First-principles data

Q: What does r2SCAN ΔSCF give for an O atom (neighbours In at 2.18 Å (which has 6 O), In at 2.21 Å (6 O), In at 2.28 Å (7 O), In at 2.30 Å (6 O)) in amorphous In-Ga oxide (In:Ga = 1:1) (defect-free, quenched sample 4) (remark: not checked against measurements; a learned potential made the glass)?
A: The XPS chemical shift ΔE_b of the O 1s level relative to its mean in the defect-free film is -0.16 eV.

Q: What does HSE06 ΔSCF on r2SCAN geometries give for a vacancy of O next to a vacancy of Zr in ZrSiO4 (I41/amd) (charge -2, atom: O with 1 Si at 1.59 Å and 1 Zr at 2.07 Å, 2.2 Å from the defect) (remark: such values missed their lab check)?
A: The O 1s core-level binding energy shift from the defect-free crystal is -1.88 eV.